Computed values

- RuRhP (F-43m): HSE06 atomic volume 13.7 Å³/atom
- Y2ZrScP2 (Immm): r²SCAN+D3(BJ) atomic volume 20.5 Å³/atom
- Ca2In3GaTe8 (Pm), +1.2% biaxial strain in the (010) plane: r2SCAN atomic volume 34.8 Å³/atom
- Au2PdSn (I-4m2): PBEsol atomic volume 17.4 Å³/atom
- Ti2NiAu (P4mm), +2.4% biaxial strain in the (100) plane: MACE-MPA-0 (machine-learned potential) atomic volume 15.6 Å³/atom
- TiWCu (P4/nmm), +3.6% biaxial strain in the (110) plane: PET-MAD-S 1.6 (machine-learned potential) atomic volume 15.3 Å³/atom
- CaPb4S5 (Immm): PET-MAD-S 1.6 (machine-learned potential) atomic volume 26.2 Å³/atom
- PtAsTe (Pmn21): BLYP atomic volume 24.5 Å³/atom